DFT results

According to r²SCAN, a Ga atom (with a share of the trapped electrons; neighbours O at 1.91, 1.92 and 1.92 Å; nearest metal Zn at 2.51 Å; 1.6 Å from the defect) at an O vacancy (charge 0; the missing O was bonded to 1 Ga and 3 Zn; nearest metals Ga at 1.6 Å, Zn at 1.7 Å, Zn at 2.5 Å, Zn at 2.6 Å and Zn at 3.7 Å) in low-density amorphous InGaZnO4 (5.24 g/cm³) (remark: such values missed their lab check; a learned potential made the glass) has a gallium-71 quadrupolar coupling C_Q of -24.9 MHz and an electric field gradient asymmetry parameter of 0.57.
According to HSE06 on r²SCAN geometries, a Ga atom (with a share of the trapped electrons; neighbours O at 1.86, 1.89 and 1.94 Å; nearest metal Ga at 2.41 Å; 3.6 Å from the defect) at an O vacancy holding one H (charge -1; as H on metal; the missing O was bonded to 4 Ga; nearest metals Ga at 1.9 Å, Ga at 2.1 Å, Ga at 2.2 Å, Ga at 2.3 Å and Ga at 3.2 Å) in amorphous-phase Ga2O3 (remark: such values missed their lab check; a learned potential made the glass; metals trap two of the electrons, and in HSE06 such forms are almost never as stable as charge +1) has a gallium-71 quadrupolar coupling C_Q of 21.6 MHz and an electric field gradient asymmetry parameter of 0.50.
At the LAK on r²SCAN geometries level, a Ga atom (bonded to 4 O; 3.96 Å from the defect) at interstitial H (charge -1; as H on metal; nearest metals Ga at 1.6 Å, Ga at 2.4 Å, In at 2.4 Å, Zn at 2.5 Å and Zn at 3.2 Å) in amorphous InGaZnO_x (In/Ga/Zn molar ratio 1/1/2) (remark: such values missed their lab check; a learned potential made the glass; usually not the lowest form at this charge) shows a gallium-71 quadrupolar coupling C_Q of -24.5 MHz.
According to r²SCAN, a Ga atom (bonded to 5 O; 3.50 Å from the defect) at interstitial H (charge -1; as H on metal; nearest metals In at 1.9 Å, In at 2.0 Å, Zn at 2.5 Å, Ga at 2.7 Å and Zn at 3.1 Å) in amorphous InGaZnO_x (In/Ga/Zn molar ratio 2/2/1) (remark: such values missed their lab check; a learned potential made the glass; usually not the lowest form at this charge; includes a lasting rearrangement of the glass; the sign means little, as η is near 1) has a gallium-71 quadrupolar coupling C_Q of 13.2 MHz and an electric field gradient asymmetry parameter of 0.95.
According to LAK on r²SCAN geometries, a Ga atom (bonded to 4 O; 2.82 Å from the defect) at an O vacancy holding two H (charge +2; as one H on metal and a hydroxyl; the missing O was bonded to 3 Ga; nearest metals Ga at 1.6 Å, Ga at 2.0 Å, Ga at 2.7 Å, Ga at 3.4 Å and Ga at 3.4 Å) in amorphous Ga-Zn oxide (Ga:Zn = 2:1) (remark: such values missed their lab check; a learned potential made the glass; includes a lasting rearrangement of the glass; the sign means little, as η is near 1) has a gallium-71 quadrupolar coupling C_Q of 27.1 MHz.
According to r²SCAN, a Ga atom (bonded to 5 O; 2.67 Å from the defect) at interstitial H (charge -1; as a hydroxyl; nearest metals Ga at 2.4 Å, Ga at 2.5 Å, In at 2.6 Å, Ga at 2.7 Å and In at 2.9 Å) in amorphous In-Ga-Zn oxide (In:Ga:Zn = 1:4:1) (remark: such values missed their lab check; a learned potential made the glass; metals trap two of the electrons, and in HSE06 such forms are almost never as stable as charge +1; includes a lasting rearrangement of the glass) has a gallium-71 quadrupolar coupling C_Q of 24.2 MHz and an electric field gradient asymmetry parameter of 0.84.
At the HSE06 on r²SCAN geometries level, a Ga atom (bonded to 4 O; 3.65 Å from the defect) at an O vacancy (charge +2; the missing O was bonded to 1 In, 2 Ga and 1 Zn; nearest metals Ga at 2.4 Å, Zn at 2.5 Å, In at 2.5 Å, Ga at 2.8 Å and Ga at 3.6 Å) in amorphous InGaZnO_x (In/Ga/Zn molar ratio 1/2/1) (remark: such values missed their lab check; a learned potential made the glass) shows a gallium-71 quadrupolar coupling C_Q of 20.7 MHz.
At the LAK on r²SCAN geometries level, a Ga atom (bonded to 4 O; 3.66 Å from the defect) at interstitial H (charge -1; as H on metal; nearest metals Zn at 1.6 Å, Ga at 2.2 Å, Ga at 2.4 Å, Ga at 2.9 Å and Ga at 3.0 Å) in amorphous Ga-Zn oxide (Ga:Zn = 1:1) (remark: such values missed their lab check; a learned potential made the glass; usually not the lowest form at this charge) shows a gallium-71 quadrupolar coupling C_Q of -20.5 MHz.
According to r²SCAN, a Ga atom (bonded to 5 O; to 4 O without the defect; 3.05 Å from the defect) at interstitial H (charge -1; as a hydroxyl; nearest metals Ga at 2.4 Å, Ga at 2.4 Å, In at 2.6 Å, In at 2.6 Å and Ga at 3.0 Å) in amorphous InGaZnO_x (In/Ga/Zn molar ratio 1/3/2) (remark: such values missed their lab check; a learned potential made the glass; it may ionize in a larger cell; metals trap two of the electrons, and in HSE06 such forms are almost never as stable as charge +1) has a gallium-71 quadrupolar coupling C_Q of 21.6 MHz and an electric field gradient asymmetry parameter of 0.85.
According to r²SCAN, a Ga atom (bonded to 4 O; 3.22 Å from the defect) at interstitial H (charge -1; as H on metal; nearest metals Ga at 1.6 Å, Ga at 2.4 Å, Ga at 2.9 Å, Ga at 3.0 Å and Zn at 3.1 Å) in amorphous Ga-Zn oxide (Ga:Zn = 5:1) (remark: such values missed their lab check; a learned potential made the glass; usually not the lowest form at this charge; the sign means little, as η is near 1) has a gallium-71 quadrupolar coupling C_Q of 15.4 MHz and an electric field gradient asymmetry parameter of 0.95.
At the r²SCAN level, a Ga atom (bonded to 4 O; 3.18 Å from the defect) at interstitial H (charge -1; as H on metal; nearest metals Ga at 1.6 Å, Ga at 2.0 Å, Ga at 2.4 Å, In at 3.1 Å and Ga at 3.2 Å) in amorphous In-Ga mixed oxide with a molar In-to-Ga ratio of 1:5 (remark: such values missed their lab check; a learned potential made the glass; usually not the lowest form at this charge) shows a gallium-71 quadrupolar coupling C_Q of 9.6 MHz and an electric field gradient asymmetry parameter of 0.62.
At the HSE06 on r²SCAN geometries level, a Ga atom (bonded to 4 O; 3.63 Å from the defect) at an O vacancy (charge +2; the missing O was bonded to 3 In; nearest metals In at 2.2 Å, In at 2.9 Å, In at 3.0 Å, Zn at 3.1 Å and Ga at 3.6 Å) in amorphous InGaZnO_x (In/Ga/Zn molar ratio 2/1/2) (remark: such values missed their lab check; a learned potential made the glass) shows a gallium-71 quadrupolar coupling C_Q of 17.1 MHz.